Simulation summary

When As on Si's site in beta-Si3N4 (P63/m) (charge -2, spin 1/2, about C1 symmetry, nucleus: Si with 4 N at 1.70 to 1.76 Å, 2.91 Å from the atom with the most spin) is calculated with HSE06 hybrid DFT (remark: this charge is never the stable one), the Voronoi spin population of the atom is 0.013 electrons, the s contribution to the site's PAW-sphere spin magnetisation is 0.002 electrons, the integrated p spin density inside the atomic PAW sphere is 0.003 electrons and the d contribution to the site's PAW-sphere spin magnetisation is 0.003 electrons. We ran r2SCAN on HSE06 geometries on substitutional Au paired with interstitial F in elemental silicon (charge +1, spin 1/2, about Cs symmetry, nucleus: Au with 6 Si at 2.44 to 2.91 Å and 1 F at 2.57 Å, part of the defect, 2.46 Å from the atom with the most spin) and found that its Voronoi spin population of the atom is 0.112 electrons. When a vacancy of C in 4H-SiC (P63mc) (4H polytype, charge +1, spin 1/2, on the quasi-cubic site of C, about Cs symmetry, nucleus: Si with 4 C at 1.88 to 1.89 Å, 5.1 Å from the atom with the most spin) is calculated with DD-PBE0 on HSE06 geometries, the Voronoi spin population of the atom is 0.006 electrons. We ran HSE06 hybrid DFT on a Ti atom occupying a Hf lattice site paired with a missing O atom in m-hafnium dioxide (charge +1, spin 1/2, on the O site with 3 Hf at a mean 2.08 Å, about C1 symmetry, nucleus: Hf with 7 O at 2.06 to 2.27 Å, 3.32 Å from the atom with the most spin) and found that its Voronoi spin population of the atom is 0.003 electrons and its d contribution to the site's PAW-sphere spin magnetisation is 0.002 electrons. We ran r2SCAN on HSE06 geometries on a N atom occupying an O lattice site paired with interstitial F in alpha-quartz silicon(IV) oxide (P3_221) (charge +1, spin 1/2, about C1 symmetry, nucleus: F with 1 N at 1.33 Å, part of the defect, 1.33 Å from the atom with the most spin) and found that its Voronoi spin population of the atom is 0.149 electrons. When a Cr atom occupying a Ga lattice site in gallium mononitride (charge +1, spin 1, about C3v symmetry, nucleus: Cr with 4 N at 1.87 to 1.88 Å, part of the defect and with the most spin) is calculated with HSE06 hybrid DFT, the Voronoi spin population of the atom is 2.014 electrons, the s contribution to the site's PAW-sphere spin magnetisation is 0.021 electrons, the integrated p spin density inside the atomic PAW sphere is 0.003 electrons and the d contribution to the site's PAW-sphere spin magnetisation is 1.995 electrons.